First-principles data

We ran r2SCAN+rVV10 on BaSrAuI in R3m and found that its E above hull is 35 meV per atom, its atomisation energy per atom is 3.53 eV per atom, its density is 5.91 g/cm3 and its formation energy E_f calculated with spin–orbit coupling (SOC) is -1.162 eV per atom.
We ran DFT (r2SCAN) on TiCo6Ge6 in P6/mmm, hexagonal and found that its E_form is -0.14 eV per atom.
We ran DFT (r2SCAN) on Sr2ScTaO6 in P21/c, monoclinic and found that its Bader partial charge averaged over Sr sites is 1.63 e, its Bader partial charge averaged over Sc sites is 2.10 e, its Bader partial charge averaged over Ta sites is 2.99 e and its Bader partial charge averaged over O sites is -1.39 e.
When K3Cu2HP4O14 in P-1 is calculated with r2SCAN+U, the E_form is -2.20 eV per atom.